Calculated properties

crystal	case	method	remark	Arrhenius activation energy for reaction from the adsorbed state (250 °C) [eV]	log10 k_fwd (k_fwd in s⁻¹, adsorbed reactant) at 250 °C
bare molybdenum(110)	reaction HfCpCl3 → C5H4Cl3Hf* + H* (by C-H scission; HfCpCl3 = trichloro(cyclopentadienyl)hafnium), in-plane cell area 1.12 nm², pressure of the gas 10 Pa	transition-state theory on optB88-vdW//r2SCAN+rVV10	r2SCAN+rVV10 missed its lab check on sticking probabilities; a lower path may exist; other bonds change too; the adsorbed molecule has a nearly broken bond; with estimated vibrations	0.50	8.4